{"formula": "tetragonal HfAg₂Tl₂Te₄", "sg": "P4₂/mcm, tetragonal", "case": "compare: mixture", "xc": "PBEsol", "GGA-PBEsol atomic volume [Å3/atom]": 31.39, "PBEsol formation energy [eV atom⁻¹]": -0.346}
{"formula": "MgVOsIr", "sg": "F-43m", "case": "compare: mixture", "xc": "PBEsol", "GGA-PBEsol atomic volume [Å3/atom]": 13.76, "PBEsol formation energy [eV atom⁻¹]": -0.239}
{"formula": "NaTi5O4", "sg": "P-3m1", "case": "compare: mixture", "xc": "PBEsol", "GGA-PBEsol atomic volume [Å3/atom]": 11.26, "PBEsol formation energy [eV atom⁻¹]": -2.145}
{"formula": "cubic CuNi₃N", "sg": "Pm3̄m, cubic", "case": "compare: elements", "xc": "PBEsol", "GGA-PBEsol atomic volume [Å3/atom]": 10.00, "PBEsol formation energy [eV atom⁻¹]": -0.064, "highest PBEsol on-site magnetic moment [μ_B]": 0.00}